DFT results

Compound  Space group  Case  Theory  Result  measured
Ag2HgSiTe2Se2  C2  -  r2SCAN, of the electrons alone, at long wavelengths  birefringence 0.085; refractive index 3.145  -
calcium gallate (CaGa2O4)  Pna2_1  -  r2SCANh  electronic permittivity 3.16; lowest optical vibration at Γ 58 cm⁻¹; highest vibration at Γ, with the longitudinal shift 808 cm⁻¹  -
Te3Se3  R3  -  HSE06 hybrid DFT  computed band gap 1.28 eV  Se0.5Te0.5 (alloy, P3121): optical gap 0.75 eV (approximate, nominal composition, optical absorption)
In4AuPt3Mg4Li4  P-43m  (210) facet  DFT (PBEsol)  surface energy 1.15 J/m2  -
WP  I41md  (112) surface  r2SCAN meta-GGA  surface energy 1.99 J/m2  -
Bi3CaGe3Sb5O24  P3  -  r2SCAN meta-GGA  shear modulus 65 GPa; Young's modulus 167 GPa  -
iron palladium (FePd)  I4_1/amd  -  r2SCAN meta-GGA  density 9.79 g/cm³; energy above competing phases 53 meV/atom; cohesive energy 4.44 eV/atom; states at Fermi level 0.99 per eV per atom  -
Cu2La2O5  Pnma  -  r2SCAN+U  bulk modulus 141 GPa  -
SnIn3Ni2O8  C2/m  -  r2SCAN meta-GGA  largest atomic moment 1.60 μB; magnetisation 0.24 T; size of the spin polarisation at Fermi level 65 %; lead of parallel spins over the best other order 11 meV per magnetic atom  -
L12 titanium trialuminide  Pm-3m  -  r2SCAN meta-GGA  shear modulus 79 GPa; Young's modulus 194 GPa  TiAl3 (tI8, I4/mmm): shear modulus 93 GPa (polycrystal, average of single-crystal constants); TiAl3 (I4/mmm): Young's modulus 220 GPa (nanoindentation)
LuB3O6  Cc  -  r2SCAN meta-GGA  formation energy -2.89 eV/atom  -
fluorite-type CuAl2  Fm-3m  -  DFT (PBEsol)  net magnetic moment 0.00 μB/atom  -